Calculated properties

With r2SCAN+SOC, we obtain for a (110)-oriented surface of ScZn₂Zr (space group P4/mmm) (d_slab = 4.6 Å) a work function of 3.60 eV.
Calculations on a (100)-oriented surface of Pt₂ScSrZn (space group I4̄m2) (d_slab = 6.3 Å) with r²SCAN yield a density of states within about 0.2 eV of the Fermi level of 0.452 states/eV per atom.
Calculations on a neutral Se interstitial in Pb8S5Se3 (space group P-1) (32-atom cell, from the pure elements) with HSE06 (remark: doubtful: it includes the strain energy of another functional's geometry) yield a formation energy of 1.74 eV.
Calculations on Ag₂Au₂Mg₃ (space group R3̄m) with r²SCAN yield a volume of 17.7 Å³/atom.